RPBE//rev-vdW-DF2 predicts that SiCl$_2$N(C(CH$_3$)(NCH$_3$))(CH$_3$)* + Cl* formation from SiCl$_3$N(C(CH$_3$)(NCH$_3$))(CH$_3$)* on (100)-oriented, Co/Si-terminated CoSi (remark: not checked against measurements; a lower, chelated state may have been missed) has a reaction energy E$_{rxn}$, non-interacting separate adsorbates of -1.68 eV.
ωB97M-V//r2SCAN+rVV10 gives the reaction W(CO)6 → W(CO)5* + CO on a-Si$_3$N$_4$ with an areal density of 4.3 per nm² for NH$_2$ and 4.3 per nm² for NH (1.16 nm² cell) (remark: not checked against measurements; its edge-sharing tetrahedra may be unusually reactive; one patch of a glass that a learned potential made; the slab has a lower form) a ΔE, separated reactants → adsorbed products of -0.46 eV, a reaction energy from the separated reactants to the separated products of -0.13 eV and a desorption energy of the gaseous by-product of 0.33 eV.
r2SCAN+rVV10//rev-vdW-DF2 predicts that the reaction Al(N(CH3)2)2(Cp)* → Al(N(CH3)2)(Cp)* + N(CH3)2* on Al-terminated γ-TiAl(110) (remark: this method puts whole depositions too far uphill; the slab's lower magnetic state isn't used) has a reaction energy E$_{rxn}$, non-interacting separate adsorbates of -0.32 eV.
optB88-vdW//r2SCAN+rVV10 predicts that the reaction O-H* + MoCp2H2 → O-MoH2(C5H5)* + CpH (MoCp2H2 = bis(cyclopentadienyl)dihydridomolybdenum) on amorphous SiO2 with 4.1 OH per nm² (1.45 nm² cell) (remark: not checked against measurements; one patch of a glass that a learned potential made; the reference surface relaxed to a lower form; the slab has a lower form) has a ΔE, separated reactants → adsorbed products of -0.78 eV, a reaction energy from the separated reactants to the separated products of 0.87 eV and a desorption energy of the gaseous by-product of 1.65 eV.
RPBE//rev-vdW-DF2 predicts that CH$_2$CH* → CH$_2$* + CH* on the Si-terminated C49-TiSi$_2$(021) surface (a < c < b) (remark: not checked against measurements) has a reaction energy E$_{rxn}$, non-interacting separate adsorbates of -0.20 eV.
RPBE//rev-vdW-DF2 predicts that the surface reaction CH$_3$C(C)CH$_2$(ads) → CH$_2$CC(ads) + CH$_3$(ads) on Mo/N-terminated β-Mo$_2$N(001) (remark: not checked against measurements; the program warned about an electronic state) has a reaction energy E$_{rxn}$, non-interacting separate adsorbates of 0.08 eV.
rev-vdW-DF2//r2SCAN+rVV10 predicts that the reaction SiH2Cl2(g) → SiHCl2* + H* (dissociative adsorption) at facing atoms of two dimer rows (bare Si and bare Si) on clean Si(001)-(2×1) (2.36 nm² cell) (remark: not checked against measurements; a state with two lone dangling bonds may have a lower, spin-polarized form) has a product energy referenced to the separated reactants of -1.78 eV.
rev-vdW-DF2//r2SCAN+rVV10 predicts that the reaction Hf(NMe2)4 → Hf(NMe2)3* + NMe2* (Hf(NMe2)4 = tetrakis(dimethylamido)hafnium) at a full inhibitor layer of trimethoxy(propyl)silane (bound by Si(nPr)(OMe)3 → SiC5H13O2* + CH2O* + ½ H2; 2.0 per nm²) on pristine Mo(110) (1.54 nm² cell) (remark: not checked against measurements; the inhibitors move aside, over an unknown barrier) has a ΔE, separated reactants → adsorbed products of 0.08 eV.
rev-vdW-DF2 predicts that SiHCl$_2$(a) → SiHCl(a) + Cl(a) on the Si-terminated (112) face of the tetragonal polymorph of WSi$_2$ (remark: not checked against measurements) has a reaction energy E$_{rxn}$, non-interacting separate adsorbates of -0.43 eV.
r2SCAN+rVV10 gives the reaction Cl* + H* → HCl(g) (recombinative desorption) at two neighbouring atoms of a step's edge (C-Cl and C-H) on otherwise H-passivated 4H-SiC(0001) surface with bilayer-high steps (2.62 nm² cell) (remark: not checked against measurements) a reaction energy to the separated products of 2.96 eV.
r2SCAN+rVV10 predicts that the reaction Ru(tmm)(CO)3 → Ru(tmm)(CO)2* + CO* (Ru(tmm)(CO)3 = tricarbonyl(trimethylenemethane)ruthenium) at a full inhibitor layer of ethanol (bound by EtOH → C2H5O* + ½ H2; 5.7 per nm²), less one molecule per cell, on pristine Ru(0001) (1.57 nm² cell) (remark: not checked against measurements; the inhibitors move aside, over an unknown barrier) has a ΔE, separated reactants → adsorbed products of -1.95 eV.
r2SCAN+rVV10//rev-vdW-DF2 gives the reaction cyclo[CCCH2CH2CCHCH2CH2]* + O* → cyclo[CCCH2CH2CHCCH2CH]* + OH* on Ir(211) (remark: not checked against measurements) a reaction energy E$_{rxn}$, non-interacting separate adsorbates of -0.02 eV.
rev-vdW-DF2 gives the dissociation of TaNBr$_4$* into TaNBr$_3$* and Br* on N-terminated ε-TaN(10$\bar{1}$1) (remark: this method puts whole depositions too far uphill) a reaction energy E$_{rxn}$, non-interacting separate adsorbates of -1.35 eV.
RPBE//r2SCAN+rVV10 gives the etch step *ReO + *O → ReO2(g) (the Re is an adatom, and takes O from the terrace) on Re(0001) with a terrace O coverage of 3.8 nm⁻² (1.05 nm² cell) (remark: not checked against measurements; the open-shell product is less sure) a reaction energy to the separated products of 4.31 eV, a product desorption energy of 4.04 eV and an E$_{des}$ (from the most stable adsorbed form found) of 4.55 eV.
r2SCAN+rVV10 predicts that the reaction Hf-O + CH3OH → Hf-OCH3 + H-O of one molecule with one Hf-O bond in HfO$_2$ (amorphous) (at one 2.25 Å bond picked for a low product, with the attacked Hf bonded to 6 O, and the leaving O to 3 Hf at angles of 106° and 140° to the bond) (remark: this method missed its lab check on reaction energies; a learned potential made the glass; other bonds change too; the search is unsure in glasses with a metal; the molecule splits at another bond first; the attacked bond doesn't fully break) has an energy of reaction from the separated gas molecule and glass, negative when energetically favored of -0.35 eV.
ωB97M-V//r2SCAN+rVV10 gives the reaction WF6 → WF5* + F* at a full inhibitor layer of acetic acid (bound by AcOH + OH* → C2H3O2* + H2O; 5.4 per nm²) on a-Al$_2$O$_3$ slab with 7.2 surface OH per nm² (1.11 nm² cell) (remark: not checked against measurements; one patch of a glass that a learned potential made; other bonds change too; the reference layer relaxed to a lower form; the slab has a lower form) a ΔE, separated reactants → adsorbed products of 0.17 eV.